When an α-beryllium bromide(120) slab (Br termination above Be2Br2, from the bulk band edges) is calculated with r2SCAN+rVV10, the conduction band minimum below the vacuum level is 1.46 eV.